First-principles data

Within r2SCAN, B on Al's site next to Hf on Al's site in wurtzite AlN (space group P63mc) (charge +1, atom: B with 4 N at 1.63 to 1.69 Å, part of the defect) is found to have a ground-state Bader charge of B of 2.14 e.
Within r2SCAN, Sb at the Cu(111)/TiN(111) coincidence interface with Ti-terminated TiN (minimum-energy site, areal solute density 1/0.66 nm⁻², commensurate 4:3 surface cells, θ = 30°, ε(TiN) = -2.4%, -2.4%) (remark: an idealized interface, with no sites tried inside the TiN) is found to have a d_min(Sb-Cu) at the Sb solute of 2.51 Å, a d_min(Sb-Ti) at the Sb solute of 2.82 Å, a Bader charge on the Sb solute atom of -0.46 e and a Voronoi cell volume of the Sb solute of 13.5 Å³.
An O atom (bonded to 1 Ga and 3 Zn; 3.01 Å from the defect) at an O vacancy holding one H (charge +1; as H on metal; the missing O was bonded to 2 In, 1 Ga and 1 Zn; nearest metals Ga at 1.7 Å, In at 2.2 Å, In at 2.5 Å, Zn at 2.5 Å and Ga at 3.2 Å) in amorphous multicomponent oxide with In, Ga and Zn cations in a mole ratio of 2:1:3 was studied in HSE06 on r²SCAN geometries (remark: such values missed their lab check; a learned potential made the glass), where its ¹⁷O quadrupole coupling C_Q (eQV_zz/h) equals -3.54 MHz.
The reaction Zr(HCOO)3* + F* → Zr vacancy + ZrF(HCOO)3(g) at a top Zr atom (originally bonded to 6 F) on (-111) face of β-ZrF4 (in-plane supercell area: 1.80 nm2) was studied in rev-vdW-DF2//r²SCAN+rVV10 (remark: not checked against measurements), where its energy cost of releasing the etch product from the surface into the gas phase equals 2.47 eV.
Within LAK on r²SCAN geometries, InN (P63mc) with Sn on 6.25% of the In sites (2.0×10²¹ cm⁻³) (periodic array of neutral dopants, at the undoped r2SCAN lattice, no spin-orbit coupling) (remark: the same calculation in HSE06 missed its lab check) is found to have a calculated dopant-induced band-gap change ΔE_g between host-derived band edges of -0.132 eV.
Within HSE06-D3(BJ)//r²SCAN+rVV10, the etch step (*Si)2(*SiF)SnF + F2(g) → (*Si)2SnF2 + *SiF2 (F2 breaking the Sn-Si dimer bond; Sn in place of the reacting Si atom) on fluorine-passivated Si(100)-2×1 surface with one fluorine atom on each dimer atom (lateral cell size: 1.18 nm²) (remark: not checked against measurements) is found to have an energy change on forming the product from the separated reactants of -7.32 eV.
The band of the antisymmetric Pt-C stretch of CH3 bonded to Pt (one mode per cell) at the reacting site after the step Pt(MeCp)Me3 → Pt(MeCp)Me2* + Me* on Ru(0001) with hcp-site O at one-quarter-monolayer coverage in a (2×2) arrangement (slab model with a cell area of 1.0 nm²) was studied in rev-vdW-DF2 (remark: the product may have lower forms), where its average length of the stretching bonds equals 2.094 Å.
bulk InP (F-43m) in which 3.12% of the indium sites are occupied by manganese (impurity density 6.1×10²⁰ cm⁻³) (periodic charge-neutral dopants, lattice of the undoped crystal from vdW-corrected r2SCAN (rVV10), site point group -43m, no spin-orbit coupling) was studied in LAK on r²SCAN geometries (remark: the same calculation in HSE06 missed its lab check), where its calculated dopant-induced band-gap change ΔE_g between host-derived band edges equals -0.034 eV.
The Ti_{Hf}–F_{O} pair in monoclinic HfO2 (charge -1, spin 1, on the O site with 3 Hf at a mean 2.08 Å, about C1 symmetry, nucleus: Ti with 6 O at 2.13 to 2.34 Å and 1 F at 2.22 Å, part of the defect and with the most spin) was studied in PBEsol on HSE06 geometries (remark: transition-metal guests' couplings missed their lab check; the orbital term is left out, and may be large), where its dipolar hyperfine constant T for ⁴⁷Ti (A∥ = a_iso + 2T) equals -3.09 MHz.
an O vacancy with added F near the interface of SiO2 on the polar faces of GaN (interface 2 between GaN (N face, (000-1)) and amorphous SiO2, 1.4 Å into the SiO2) was studied in HISS (remark: one site in one model; its depth differs with its charge; the same calculation in HSE06 missed its lab check), where its +1/-1 CTL relative to the GaN VBM equals 3.81 eV.
Within LAK on r²SCAN geometries, AlAs (F-43m) with Ge on 3.12% of the Al sites (6.8×10²⁰ cm⁻³) (periodic array of neutral dopants, at the undoped r2SCAN lattice, no spin-orbit coupling) (remark: not checked against measurements; one dopant per cell can't show mixed charge states) is found to have a number of mobile carriers per dopant in the bands of the host of 0.00.
Within r2SCAN, an O atom (bonded to 2 Ga and 1 Zn; 3.41 Å from the defect) at an O vacancy holding one H (charge +1; as H on metal; the missing O was bonded to 3 Ga; nearest metals Ga at 1.9 Å, Ga at 2.4 Å, Ga at 2.8 Å, Zn at 2.9 Å and Zn at 3.4 Å) in a-GaZnO (Ga:Zn = 1:1) (remark: such values missed their lab check; a learned potential made the glass) is found to have a ¹⁷O quadrupole coupling C_Q (eQV_zz/h) of 4.72 MHz and a η_Q of 0.02.